First-principles data

## BN (space group F-43m), C on B's site next to Si on B's site, charge +1, spin 1/2, about Cs symmetry, nucleus: B with 4 N at 1.54 to 1.60 Å, 2.59 Å from the atom with the most spin, mean of 2 alike
DD-PBE0 on HSE06 geometries results
remark: this charge is never the stable one
isotropic ¹¹B hyperfine coupling a: 5.01 MHz
axial ¹¹B hyperfine coupling b (A∥ = a + 2b): 1.26 MHz
quadrupole coupling eQVzz/h of ¹¹B: -0.58 MHz
net spin on the atom (in its Voronoi cell): 0.009 electrons